First-principles data

| compound | case | method | remark | shortest W-W bond distance [angstrom] | max. W-W bond distance [angstrom] | d(W–Cl_ads) [angstrom] | d(W–Mo_ads) [angstrom] |
|---|---|---|---|---|---|---|---|
| pristine W(110) | surface W atom (bonded to 10 W, and to Cl and Mo of the adsorbate; level with the adsorbate-free surface's top heavy atom; one of 2 alike) beside reacted MoO2Cl2 (split into ClMoO2 (on W) and Cl (on W)), adsorbate coverage of 0.88 per nm² | r²SCAN+rVV10 | other products may be lower | 2.66 | 3.33 | 2.64 | 2.67 |